{"formula": "B₂O₃", "sg": "C2, monoclinic", "xc": "r2SCAN+rVV10", "total (electronic + ionic) dielectric constant": 3, "expt.": "B2O3 (amorphous): static permittivity 3.2 (trace sodium oxide impurity)"}
{"formula": "CdCl2-type CdBr₂", "sg": "R3̄m, rhombohedral", "xc": "r2SCAN+D4", "total (electronic + ionic) dielectric constant": 7, "expt.": "static permittivity 8.6 (293 K, at 500 kHz)"}
{"formula": "NaYS₂", "sg": "R3̄m, rhombohedral", "xc": "r2SCAN meta-GGA", "total (electronic + ionic) dielectric constant": 12}
{"formula": "RbVTeO₆", "sg": "P2₁, monoclinic", "xc": "r2SCAN meta-GGA", "total (electronic + ionic) dielectric constant": 22}
{"formula": "NaSrBrCl₂", "sg": "P6₃mc, hexagonal", "xc": "r2SCAN meta-GGA", "total (electronic + ionic) dielectric constant": 7}
{"formula": "double perovskite Sr₂DyNbO₆", "xc": "r2SCAN meta-GGA", "total (electronic + ionic) dielectric constant": 32, "expt.": "SrDy0.5Nb0.5O3 (alloy): static permittivity 33 (ceramic, microwave frequency)"}
{"formula": "high-temperature monoclinic BiPO₄", "xc": "r2SCAN meta-GGA", "total (electronic + ionic) dielectric constant": 22}
{"formula": "YI₃", "sg": "R3̄, rhombohedral", "xc": "r2SCAN+rVV10", "total (electronic + ionic) dielectric constant": 7}
{"formula": "AcOI", "sg": "P4/nmm, tetragonal", "xc": "r2SCAN+D4", "total (electronic + ionic) dielectric constant": 11}
{"formula": "PdZr3S6", "sg": "P31m", "xc": "r2SCAN meta-GGA", "total (electronic + ionic) dielectric constant": 27}
{"formula": "multilayer Ti₂CO₂ MXene", "xc": "r2SCAN+rVV10", "total (electronic + ionic) dielectric constant": 89}
{"formula": "MoO₃", "sg": "Pc, monoclinic", "xc": "r2SCAN meta-GGA", "total (electronic + ionic) dielectric constant": 20, "expt.": "MoO3 (Pnma): static permittivity 18 (298 K, at 1-40 kHz)"}